Calculated properties

[r²SCAN+rVV10 with HSE06 band edges + a hydrogenic model with r²SCAN's band mass] rock-salt lead monoselenide (Fm-3m, #225), Si at an interstitial site (Siᵢ) (remark: a lower state may be missing; spin-orbit coupling matters here, and is left out; this method missed its lab check): transition level above valence band (+2/+1) = 0.72 eV, transition level below conduction band (+2/+1) = 0.00 eV, transition level above valence band (+1/0) = 0.72 eV, transition level below conduction band (+1/0) = 0.00 eV
[hybrid DFT (HSE06)] ordered Hf₀.₅Zr₀.₅O₂ (Pc, #7), pair made of an O vacancy defect and Mg at the Hf position (VO–MgHf), O site, 2 Hf + 1 Zr neighbours at a mean 2.11 Å, net moment 0 μB at charge 0 and 1 μB at charge -1: transition level above valence band (0/-1) = 4.44 eV, transition level below conduction band (0/-1) = 1.18 eV
[r²SCAN with HSE06 band edges + a polaron self-interaction correction] zinc-blende ZnS, Ge at the S position (GeS) (remark: may be too deep; the host's gap may be too narrow): transition level above valence band (-1/-2) = 2.73 eV, transition level below conduction band (-1/-2) = 0.64 eV
[r²SCAN with HSE06 band edges] Aurivillius-phase SrBi2Ta2O9 (Cmc21), interstitial Co (remark: a lower state may be missing; less sure for a partly filled d or f shell; a charge may not be stable; the host's gap is unsure): transition level above valence band (+1/-1) = 3.74 eV, transition level below conduction band (+1/-1) = 0.02 eV